First-principles data

compound & system & functional & remark & stable charge across the gap of Si [e] \\
\hline
a Si dangling bond (backed by three O) with Al in place of the Si near the interface of SiO2 on Si(110) & 4.3 Å into the amorphous SiO2 from interface 2 & HISS & one site in one model; shallow levels aren't counted & 0.00 \\
Si on Hf's site near the interface of HfO2/SiO2 on Si(001) & 0.1 Å into amorphous SiO$_{2}$ from interface 3 (second SiO$_{2}$/HfO$_{2}$ interface), site bonded to 7 O & r2SCAN & one site in one model; shallow levels aren't counted; includes a wider rearrangement of the stack & 0.00 \\
an O vacancy with added Cl near the interface of HfO2 on Si(001) & 0.3 Å into the amorphous HfO2 from interface 1, the upper (001) face of Si against HfO2 & r2SCAN & one site in one model; shallow levels aren't counted; the defect moves or rebonds away from this site; includes a wider rearrangement of the stack & 1 \\